Calculated properties

crystal; theory; remark; log10 of the forward rate constant in s⁻¹ (200 °C); log10 of the forward rate constant in s⁻¹ (300 °C); log10 of the forward rate constant in s⁻¹ (400 °C); log10 of the backward rate constant in s⁻¹ (300 °C, per site at unit coverages)
decomposition of adsorbed CHCN to adsorbed CH and adsorbed CN on the Mo(110) surface; harmonic transition-state theory on rev-vdW-DF2; this method missed its lab check on barriers; 8.8; 9.6; 10.2; 0.9
the reaction CCCCC* → CCCC* + C* on Ru(10-15); harmonic transition-state theory on rev-vdW-DF2; this method missed its lab check on barriers; 2.1; 4.0; 5.3; -1.9